gaseous TiMe4, name: tetramethyltitanium by binary-encounter-Bethe (BEB) theory on G0W0 levels//ωB97X-D3(BJ) (remark: not checked against measurements) => total EI cross section (10 eV) 0.116 Å², total EI cross section (12 eV) 1.02 Å², total EI cross section (15 eV) 3.04 Å², total EI cross section (20 eV) 7.30 Å², total EI cross section (30 eV) 13.0 Å², total EI cross section (50 eV) 17.2 Å²